Simulation summary

crystal	case	theory	remark	¹⁴N principal hyperfine coupling constant (smallest in magnitude) [MHz]	¹⁴N A-tensor eigenvalue of intermediate magnitude [MHz]	largest-magnitude principal component of the nitrogen-14 hyperfine interaction [MHz]	core-polarization correction to the ¹⁴N Fermi-contact hyperfine coupling [MHz]
wurtzite AlN	Ge–Si defect pair (Ge_Al–Si_Al), charge +1, spin 1/2, about Cs symmetry, nucleus: N with 3 Al at 1.87 to 1.91 Å and 1 Ge at 1.96 Å, 1.96 Å from the atom with the most spin	HSE06	this charge is never the stable one	54.3	54.6	74.3	-5.63